Simulation summary

Task: estimate the DFT (r2SCAN) result for the (112̄0) facet of SnSi₃ [R3m] (slab thickness 6.1 Å, H-passivated).
Answer: ionization energy 4.95 eV

Q: What does PBE+D3 give for the (010) facet of Li₄GeSiS₆ [Cm] (t_film = 17.7 Å)?
A: The ionization energy is 6.03 eV.

Q: What does HSE06@PBE give for the (112̄0) facet of GaBAs₂ [R3m] (t_film = 7.5 Å)?
A: The ionization energy is 5.29 eV.

Task: estimate the DFT (PBE) result for the (001) surface of SrTe2 [Pa-3] (7.9 Å film).
Answer: ionization energy 5.15 eV

Q: What does r2SCAN+rVV10 give for a 2D sheet of GeCrTe₃ [R3̄] (1 ML)?
A: The ionization energy is 5.16 eV.

Q: What does HSE06@PBE give for the (112̄0) facet of CuPt-ordered GaAlAs₂ [R3m] (t_film = 10.1 Å)?
A: The ionization energy is 5.50 eV.

Task: estimate the rSCAN result for the (110) surface of Si [Ia-3] (9.3 Å film, hydrogen-capped).
Answer: ionization energy 4.72 eV

Q: What does PBE+D3(BJ) give for a 2D sheet of CdI2-type SnSe₂ (4-layer slab)?
A: The ionization energy is 5.85 eV.